First-principles data

Crystal; Symmetry; Case; expt.; Functional; Remark; Calculated electronic band gap [eV]
CoGe2; C2/m; +3% biaxial strain in the (001) plane, other dimensions held; unstrained CoGe2 (phase not stated): band gap 0 eV (metallic, no gap); HSE06; -; 0.00
monoclinic benzene (C₆H₆); -; +3% biaxial strain in the (001) plane, other dimensions held; -; SCC-DFTB+LJ (tight binding); -; 5.32
delafossite LaCuO2; R-3m; -3% biaxial strain in the (11-20) plane; -; TASK; -; 2.99
Ni₄AgSe₈; F-43m, no. 216; +2.4% uniaxial strain along [111]; -; HISS; -; 0.00
RbMoO₃Cl; P2₁/m, no. 11; -; -; r²SCAN; doubtful: the gap is so narrow that the bands may be crossed or inverted; 0.12
ZnGeF₆; P-31c, no. 163; -; -; DD-RSH-CAM; -; 11.37
Cs₄Ta₃NbO₁₂; Im-3m, no. 229; -; -; vdW-DF3-opt2; -; 1.71
tetragonal PbO; -; -; band gap 1.9 eV (tetragonal, indirect); HSE06; -; 1.89
Pb₄ZnSe₃Te₂; R-3m, no. 166; -; -; PBE0; -; 1.20
MoAg; Pm-3m, no. 221; -; -; PBEsol+DMFT; -; 0.00
Pb₂AuCuS₂F₂; P-4m2, no. 115; -; -; TM; -; 1.01
SnBr₂; Pnma, no. 62; -; band gap 3.4 eV; GW (G0W0@LDA); -; 3.44